Calculated properties

Task: estimate the BEEF-vdW result for tetragonal CaBeGe in P4/nmm (compare: mixture).
Answer: formation energy calculated with the BEEF-vdW functional -0.350 eV/atom, Bayesian error estimate for the energy of formation (BEEF-vdW) 0.134 eV/atom, ensemble spread of the energy of decomposition into competing phases 67 meV per atom and proportion of ensemble members predicting it to be more stable than the competing-phase mixture 11 %

Task: estimate the r²SCAN, for one domain at 0 K result for NaNO3 in Cc.
Answer: magnitude of the longitudinal piezoelectric coefficient d33 along c 7.2 pC/N